crystalline germanium (Fd-3m) with 8.1×10²⁰ cm⁻³ of bismuth impurities occupying 1.85% of the lattice sites, regularly spaced neutral dopants, constrained to the pristine r2SCAN cell, no SO coupling, CBM assigned to the L point / r2SCAN (remark: not checked against measurements) / conduction valley offset ΔE_Γ from the band edge (undoped host): -0.062 eV / change in Γ-valley energy upon doping, measured from the conduction band edge: -0.024 eV / energy of the Δ valley (0.81 of the way from Γ to X) above the conduction band minimum in the undoped host: 0.346 eV / change from undoped to doped in the band-edge-referenced energy of the conduction valley 0.81 of the way from the zone centre to X: -0.025 eV
crystalline germanium (Fd-3m) with 6.8×10²⁰ cm⁻³ of nitrogen impurities occupying 1.56% of the lattice sites, regularly spaced neutral dopants, constrained to the pristine r2SCAN cell, no SO coupling, CBM assigned to the L point / r2SCAN (remark: not checked against measurements) / conduction valley offset ΔE_Γ from the band edge (undoped host): -0.061 eV / energy of the Δ valley (0.81 of the way from Γ to X) above the conduction band minimum in the undoped host: 0.346 eV
heavily indium-doped germanium (Fd-3m, 3.12% of sites substituted, 1.4×10²¹ cm⁻³), regularly spaced neutral dopants, constrained to the pristine r2SCAN cell, no SO coupling, CBM assigned to the L point / r2SCAN (remark: not checked against measurements) / conduction valley offset ΔE_Γ from the band edge (undoped host): -0.062 eV / change in Γ-valley energy upon doping, measured from the conduction band edge: 0.013 eV / energy of the Δ valley (0.81 of the way from Γ to X) above the conduction band minimum in the undoped host: 0.346 eV / change from undoped to doped in the band-edge-referenced energy of the conduction valley 0.81 of the way from the zone centre to X: -0.018 eV